DFT results

r2SCAN ΔSCF on r2SCAN+rVV10 geometries predicts that an F atom (in F5Mo; bonded to Mo) of the adsorbed product of the step MoF6 → MoF5* + F* on clean W(110) surface (θ = 0.88 nm⁻²) (remark: its lab check passed, but had no case like this; the product may have lower forms) has a core-level F 1s binding energy (from the Fermi level, calibrated to one measured line) of 682.58 eV.
LC-ωPBE-D3(BJ)/SMD//B3LYP-D4 gives the aqueous etching reaction in which HF acts with HCl to split the Si–N bond of Si(NHSiH$_{3}$)$_{3}$-NH$_{2}$ (a model cluster for Si3N4) (3 extra explicit H2O, [preassociated etchant] = 1 M, associative mechanism) (remark: this method missed its lab check; the change with temperature is unreliable; ωB97M-V's Si-N barriers are far below those from measured etch rates) a log10 of the Eyring rate per bond in s⁻¹ (80 °C, 1 mol/L of preassociated etchant) of 6.7.
r2SCAN-D4/SMD//B3LYP-D4 with no outer waters predicts that the conversion of aqueous [Ba(H$_{2}$O)$_{9}$]²⁺ to [Ba(H$_{3}$SiO$_{4}$)(H$_{2}$O)$_{7}$]⁺ with uptake of one H$_{3}$SiO$_{4}$⁻ and loss of 2 H$_{2}$O (ligand, in any protonation state: silicate) (remark: the same calculation in ωB97M-V/SMD missed its lab check; the method's mean absolute error on like measurements is 8.8 log units) has a log10 of the binding constant at 25 °C of 5.1.
scalar-relativistic PBE0 predicts that an isolated neutral Zr–Bi atom pair (lowest electronic state found, unrestricted calculation) (remark: unlike r2SCAN's) has a net number of unpaired spins (2 Å apart) of 1.
ωB97M-V/SMD//B3LYP-D4 with no outer waters predicts that the aqueous conversion of [Co(H3SiO4)(OH)(H2O)4] (octahedral, quartet, ligand bound by 1 O, protonated at O ×3) to [Co(H3SiO4)(OH)(H2O)2] (tetrahedral, quartet, ligand bound by 1 O, protonated at O ×3) (balanced by liquid water; ligand, in any protonation state: silicate) (remark: not checked against measurements) has a standard Gibbs energy change at 25 °C of 3.1 kJ/mol.
HISS + one-dimensional multiphonon theory with HSE06 coupling gives a vacant O site in α-Al$_{2}$O$_{3}$ in R$\bar{3}$c, #167 (net magnetization 1 μB (q = -1), 0 μB (q = -2)) (remark: one charge is never the lowest (negative U); such values missed their lab check badly, and real capture can be far faster) a direct multiphonon capture cross-section at 300 K (electron capture at charge -1) of 1.2e-19 cm².
binary-encounter-Bethe (BEB) theory on Hartree-Fock orbitals with an ωB97M-V threshold gives gaseous AsCl2(OtBu) (name: (tert-butoxy)dichloroarsine) (remark: not checked against measurements) a peak total electron-impact ionization cross section of 20.6 Å² and an electron energy at the peak of the ionization cross section of 76 eV.
r2SCAN on r2SCAN+rVV10 geometries predicts that an O atom (in a molecule with no bond to the surface; bonded to H and S; donating an H bond to O) of intact adsorbed MeSO3H on α-cristobalite SiO2(101) with 4.9 single silanols per nm² (coverage 0.61 per nm²) has a Bader charge of O (ground state) of -1.32 e, a Bader charge of O (with the core hole, counting its charge) of -0.84 e and an adsorbate's gain of Bader electrons with the core hole (which overstates the charge transfer) of 0.10.